First-principles data

transition-state theory on rev-vdW-DF2//r2SCAN+rVV10 gives the reaction O-H* + GaMe3 → O-GaMe2* + CH4 (first ligand exchange) on OH-covered a-SiO2 with 4.1 OH sites per nm² (cell area 1.45 nm²) (remark: r2SCAN+rVV10 missed its lab check on barriers; one patch of a glass that a learned potential made) a log10 of the rate of crossing the barrier in s⁻¹ (from the gas at 1 Torr, per free site, 200 °C) of 4.5, a log10 of the rate of crossing the barrier in s⁻¹ (from the gas at 1 Torr, per free site, 300 °C) of 3.8, a log10 of the rate of crossing the barrier in s⁻¹ (from the gas at 1 Torr, per free site, 400 °C) of 3.3, a log10 of the rate constant of crossing the barrier in s⁻¹ (from the adsorbed state, 100 °C) of 10.4, a log10 of the rate constant of crossing the barrier in s⁻¹ (from the adsorbed state, 200 °C) of 10.9 and a log10 of the rate constant of crossing the barrier in s⁻¹ (from the adsorbed state, 300 °C) of 11.2.
r2SCAN on r2SCAN+rVV10 geometries gives a surface O atom (bonded to Hf, and to Si of the adsorbate; accepting an H bond from O; level with the adsorbate-free surface's top heavy atom) beside the adsorbed product of the step O-H* + SiPh(OMe)3 → O-SiPh(OMe)2* + MeOH on hydroxylated m-HfO2(-111) slab with 2.3 singly coordinated and 2.3 bridge-bonded OH groups per nm² of surface (adsorbed at a surface density of 0.76 × 10¹⁴ per cm²) (remark: the product may have lower forms) a Bader charge of O (ground state) of -1.47 e and a Bader charge of O (with the core hole, counting its charge) of -0.85 e.
r2SCAN+rVV10//rev-vdW-DF2 gives the reaction CH2C(O)O* → CHC(O)O* + H* on Ir(111) (remark: not checked against measurements) a reaction energy (each species adsorbed separately) of 0.24 eV.
PBEsol + a Boltzmann size-effect model predicts that hexagonal Au2Nb (P6/mmm, No. 191) (single-crystalline, (0001) top surface, I ∥ [11-20], specularity parameter p = 0 at all surfaces) (remark: not checked against measurements; its bulk resistivity comes from a calculation that missed its lab check; the phonons aren't converged; the lattice has imaginary phonons at 295 K in one or more functionals) has a thin-film resistivity at 295 K (5 nm thick) of 47.4 μΩ cm, a thin-film resistivity at 295 K (10 nm thick) of 36.7 μΩ cm and a thin-film resistivity at 295 K (20 nm thick) of 30.5 μΩ cm.
detailed balance with unit sticking on rev-vdW-DF2 gives AlH2Cl adsorbed on Mo(110) (remark: this method missed its lab check on binding energies; some starts fell apart, so it may be short-lived) a log10 of the desorption rate constant in s⁻¹ (200 °C) of -15.7, a log10 of the desorption rate constant in s⁻¹ (300 °C) of -10.1 and a log10 of the desorption rate constant in s⁻¹ (400 °C) of -6.2.
LAK on r2SCAN geometries gives a Ga atom (bonded to 4 O; 3.48 Å from the defect) at interstitial H (charge -1; as H on metal; nearest metals In at 1.9 Å, In at 2.2 Å, Ga at 2.6 Å, Ga at 2.6 Å and Zn at 2.8 Å) in amorphous InGaZnO4 (remark: such values missed their lab check; a learned potential made the glass; usually not the lowest form at this charge) a quadrupole coupling C_Q of ⁷¹Ga of 15.3 MHz.
optB88-vdW//rev-vdW-DF2 predicts that N2 on NH-precovered Ru(0001) (5.9 NH/nm²) (supercell area of 1.02 nm²) (remark: the same calculation in rev-vdW-DF2 missed its lab check on clean surfaces) has an adsorption energy (negative if bound) of -0.83 eV and a change in adsorption energy from the clean surface (positive if weaker) of -0.10 eV.
r2SCAN+rVV10 gives AlEt3 adsorbed on a free sheet of graphene (undissociated, 0.77 molecules/nm²) (remark: not checked against measurements; counts from the monomer, though the vapour can be largely dimers) an adsorption energy (negative if bound) of -0.69 eV.
BEEF-vdW on rev-vdW-DF2 geometries gives an ordered monolayer of the amine C18H39N (R-NH2 → RNH2*, R = octadecyl) on clean Cu(100) single-crystal surface (Γ = 3.94 molecules nm⁻², 1/cell) (remark: not checked against measurements) a reaction energy per molecule (from the uncoated surface and the gas, negative if favourable) of -1.46 eV and a work function of the uncoated surface of 4.73 eV.
TASK on r2SCAN geometries predicts that heavily O-doped GaN (P6₃mc) at a doping level of 6.1×10²⁰ cm⁻³ (1.39% of N replaced) (neutral dopants arranged periodically, fixed undoped r2SCAN cell, without spin-orbit interaction) (remark: not checked against measurements) has a Fermi level above the conduction band edge of 0.925 eV.
r2SCAN predicts that the Al_{Ta} defect in WC-type tantalum nitride (remark: not checked against measurements) has a lowest principal value of the elastic dipole (positive if it expands the crystal) of -4.4 eV, a middle principal value of the elastic dipole (positive if it expands the crystal) of -4.4 eV and a highest principal value of the elastic dipole (positive if it expands the crystal) of -4.1 eV.
rev-vdW-DF2 gives the reaction HI* → H* + I* on Al/Ni-terminated NiAl(110) precovered with 4.3 I per nm² (0.94 nm² cell) a I-H distance in the transition state (breaking bond) of 1.95 Å, a magnitude of the transition state's imaginary frequency (rigid slab) of 7 cm-1, a net Bader charge on the adsorbate in the transition state of -0.33 e and a zero-point correction to the forward barrier of -0.06 eV.
r2SCAN+rVV10 gives GaN (wurtzite), Sc content 29.2% of cation sites (no applied stress, one SQS realization with cell contents Ga34Sc14N48) (remark: not checked against measurements) a static permittivity perpendicular to c (at fixed strain) of 10.52 and a static permittivity along c (at fixed strain) of 12.70.
DD-PBE0 predicts that the N-for-O substitution in amorphous In-Zn oxide with 2 In to every 1 Zn (O site, originally CN = 4 with r(O–In) = 2.05, 2.10, 2.20, 2.34 Å) (remark: a learned potential made the glass; not checked against measurements, and a related check on crystals missed; a single hole may be bound too weakly; one site in one model) has a transition level below conduction band (+1/0) of -0.18 eV, a transition level below conduction band (0/-1) of 0.18 eV, a transition level above valence band (+1/0) of 2.72 eV and a transition level above valence band (0/-1) of 2.36 eV.
PBEsol on r2SCAN+rVV10 geometries gives a short-circuited Mo(110)/Hf0.5Zr0.5O2(001)/Mo(110) capacitor with a polar Pca2_1 film (8 cation planes thick, ordered alloy, bcc Mo strained to fit the film, abrupt single-domain model, polarization counted from cubic fluorite, with 1/2 O added for each outermost cation at its top interface, at the top electrode) (remark: the same calculation in r2SCAN+rVV10 missed its lab check; includes any change in the interface's bonding) a change in the electron barrier on polarization switching (pointing away from the electrode minus toward it) of -0.08 eV.
ωB97M-V//ωB97X-D3(BJ) gives gaseous MoCl(OEt) (name: chloro(ethoxo)molybdenum) an electronic energy of the triplet relative to the quintet of 0.42 eV.
transition-state theory on ωB97M-V//r2SCAN+rVV10 predicts that acetone adsorbed on amorphous Al2O3 with 7.2 OH per 100 Å² of surface (1.11 nm² slab cell, gas phase at 10 Pa) (remark: not checked against measurements; includes a surface proton's move; one patch of a glass that a learned potential made; the slab has a lower form) has a log10 of the equilibrium fractional coverage by the intact molecule, ignoring reactions (250 °C) of -3.6.
r2SCAN gives Ge on Zr's site next to a vacancy of O in monoclinic ZrO2 (P21/c) (charge +2, on the O site with 3 Zr at 2.05 to 2.16 Å) a Bader charge of Zr (mean over 2 atoms 4.0 Å from the defect's centre) of 2.67 e, a Bader charge of O (one atom 4.0 Å from the defect's centre) of -1.34 e and a Bader charge of O (one atom 4.9 Å from the defect's centre) of -1.35 e.
r2SCAN-D4//ωB97X-D3(BJ) gives the gas-phase dissociative electron attachment e⁻ + In(OiPr)3 → In(OiPr)2 + OiPr⁻ (remark: not checked against measurements) a thermochemical threshold energy at 0 K of 1.15 eV.
rev-vdW-DF2//r2SCAN+rVV10 predicts that the reaction PH2C(CH3)3(g) → PHC(CH3)3* + H* (dissociative adsorption) at two neighbouring rebonded atoms at a step's foot (bare Si and bare Si) on stepped Si(001)-(2×1) with rebonded SB steps, H-terminated except at the reaction site (4.73 nm² supercell) (remark: r2SCAN+rVV10 missed its lab check on barriers) has an activation barrier (from the adsorbed state) of 0.20 eV, a transition-state energy (relative to the separated reactants) of -1.49 eV and a reverse barrier of 1.30 eV.
scalar-relativistic MP2 gives an isolated pair of neutral Mo and Te atoms (lowest electronic state found, relative to the separate atoms) (remark: not checked against measurements) an interaction energy (0.35 Å apart) of 8501.2 eV, an interaction energy (0.4 Å apart) of 5841.0 eV, an interaction energy (0.45 Å apart) of 4200.8 eV, an interaction energy (0.5 Å apart) of 3124.3 eV, an interaction energy (0.6 Å apart) of 1798.3 eV and an interaction energy (0.7 Å apart) of 1039.4 eV.
scalar-relativistic r2SCAN gives an isolated pair of neutral Li and Ni atoms (lowest electronic state found, the interaction energy over the bare nuclei's repulsion) (remark: not checked against measurements) a screening function (0.07 Å apart) of 0.600, a screening function (0.1 Å apart) of 0.503, a screening function (0.125 Å apart) of 0.440, a screening function (0.15 Å apart) of 0.387, a screening function (0.2 Å apart) of 0.298 and a screening function (0.25 Å apart) of 0.229.